When TiRhPt2 (P4/mmm) is calculated with r²SCAN, the mean absorption of a small sphere in water from 700 to 1350 nm is 2.5 μm² per μm³ and the mean absorption of a small sphere in water from 400 to 700 nm is 6.2 μm² per μm³.
We ran PBEsol on LuScPd2 (Fm-3m) (wavelength: 633, thickness: 10) and found that its mean absorption of a small sphere in water from 700 to 1350 nm is 6.5 μm² per μm³ and its mean ε2 of the transitions between bands from 800 to 2500 nm is 10.5.
We ran r²SCAN on FeSi-type PdGa and found that its mean absorption of a small sphere in water from 700 to 1350 nm is 6.1 μm² per μm³ and its mean absorption of a small sphere in water from 400 to 700 nm is 14.5 μm² per μm³.
We ran r2SCAN+rVV10 on In4Sn (P3m1) and found that its mean absorption of a small sphere in water from 700 to 1350 nm is 0.8 μm² per μm³ and its mean absorption of a small sphere in water from 400 to 700 nm is 3.1 μm² per μm³.
When NbMo2Al (P42/mmc, no. 131) (wavelength: 633, thickness: 10) is calculated with PBEsol, the mean absorption of a small sphere in water from 700 to 1350 nm is 3.5 μm² per μm³ and the mean ε2 of the transitions between bands from 800 to 2500 nm is 61.6.
When NaTiTaS4 (P2/m, no. 10) (wavelength: 633, thickness: 10) is calculated with PBEsol, the mean absorption of a small sphere in water from 700 to 1350 nm is 8.6 μm² per μm³ and the mean ε2 of the transitions between bands from 800 to 2500 nm is 6.3.
We ran r²SCAN on CaGaSn (P63/mmc, no. 194) and found that its mean absorption of a small sphere in water from 700 to 1350 nm is 1.5 μm² per μm³ and its mean absorption of a small sphere in water from 400 to 700 nm is 10.5 μm² per μm³.
When V2Pd (P4/nmm, no. 129) is calculated with r²SCAN, the mean absorption of a small sphere in water from 700 to 1350 nm is 3.4 μm² per μm³ and the mean absorption of a small sphere in water from 400 to 700 nm is 10.6 μm² per μm³.